{"compound": "dimolybdenum nitride", "space_group": "P4₂/mnm, No. 136", "system": "on the lattice of Ti2N", "method": "DFT (PBEsol)", "density of states within about 0.2 eV of the Fermi level [states/eV per atom]": 0.710, "Drude plasma energy (mean over directions) [eV]": 4.372, "Drude plasma energy (in the basal plane) [eV]": 3.874, "Drude plasma energy (along c) [eV]": 5.227, "resistivity times mean free path, ρλ (mean over directions) [10⁻¹⁶ Ω m²]": 9.447, "resistivity times mean free path, ρλ (in the basal plane) [10⁻¹⁶ Ω m²]": 12.70}
{"compound": "Hf₂Ge", "space_group": "I4/mcm, No. 140", "system": "at 6 GPa", "method": "DFT (PBE)", "density of states within about 0.2 eV of the Fermi level [states/eV per atom]": 0.378}
{"compound": "copper dialuminide", "space_group": "Fm-3m, No. 225", "system": "on the lattice of AuAl2", "method": "DFT (PBEsol)", "density of states within about 0.2 eV of the Fermi level [states/eV per atom]": 0.322, "mean Fermi velocity [10⁵ m/s]": 10.73, "Drude plasma energy (mean over directions) [eV]": 7.658, "resistivity times mean free path, ρλ (mean over directions) [10⁻¹⁶ Ω m²]": 9.818}
{"compound": "L11 PtCu", "space_group": "R-3m", "method": "DFT (PBE)", "density of states within about 0.2 eV of the Fermi level [states/eV per atom]": 0.418, "mean Fermi velocity [10⁵ m/s]": 7.492, "Drude plasma energy (mean over directions) [eV]": 7.111, "Drude plasma energy (in the basal plane) [eV]": 7.959, "Drude plasma energy (along c) [eV]": 4.999, "resistivity times mean free path, ρλ (mean over directions) [10⁻¹⁶ Ω m²]": 7.997}
{"compound": "B19 MoIr", "space_group": "Pmma", "method": "DFT (r2SCAN)", "density of states within about 0.2 eV of the Fermi level [states/eV per atom]": 0.662, "mean Fermi velocity [10⁵ m/s]": 5.857}
{"compound": "NaCl-type lanthanum monoselenide", "system": "+1% biaxial strain in the (001) plane", "method": "DFT (r2SCAN)", "density of states within about 0.2 eV of the Fermi level [states/eV per atom]": 0.579, "mean Fermi velocity [10⁵ m/s]": 7.099, "Drude plasma energy (mean over directions) [eV]": 5.585, "Drude plasma energy (in the basal plane) [eV]": 5.532, "Drude plasma energy (along c) [eV]": 5.689, "resistivity times mean free path, ρλ (mean over directions) [10⁻¹⁶ Ω m²]": 11.99}
{"compound": "Ga₂Au", "space_group": "Fm-3m, No. 225", "method": "DFT (r2SCAN)", "density of states within about 0.2 eV of the Fermi level [states/eV per atom]": 0.292, "mean Fermi velocity [10⁵ m/s]": 11.58, "shear modulus (Hill average) [GPa]": 18.43, "Young's modulus (Hill average) [GPa]": 51.59, "elastic constant C11 [GPa]": 99.96, "elastic constant C12 [GPa]": 78.19}
{"compound": "Nb2Hf2C3", "space_group": "I4/mmm", "method": "optB88-vdW", "density of states within about 0.2 eV of the Fermi level [states/eV per atom]": 0.644}
{"compound": "ZnLa", "space_group": "Pm-3m, No. 221", "method": "vdW-DF", "density of states within about 0.2 eV of the Fermi level [states/eV per atom]": 1.091, "mean Fermi velocity [10⁵ m/s]": 3.798}
{"compound": "ε-hafnium(II) hydride", "space_group": "I4/mmm, No. 139", "system": "+0.8% biaxial strain in the (001) plane", "method": "DFT (r2SCAN)", "density of states within about 0.2 eV of the Fermi level [states/eV per atom]": 0.155, "mean Fermi velocity [10⁵ m/s]": 5.385, "Drude plasma energy (mean over directions) [eV]": 4.108, "Drude plasma energy (in the basal plane) [eV]": 4.109, "Drude plasma energy (along c) [eV]": 4.105, "resistivity times mean free path, ρλ (mean over directions) [10⁻¹⁶ Ω m²]": 19.25}
{"compound": "AlPtLi₂", "space_group": "F-43m, No. 216", "method": "DFT (LDA)", "density of states within about 0.2 eV of the Fermi level [states/eV per atom]": 0.333, "mean Fermi velocity [10⁵ m/s]": 8.748}
{"compound": "TiAgMoAl5", "space_group": "P4/mmm", "method": "DFT (PBE)", "density of states within about 0.2 eV of the Fermi level [states/eV per atom]": 0.486, "spin polarisation near the Fermi level [%]": 4.65, "largest spin moment on one atom [μB]": 0.717}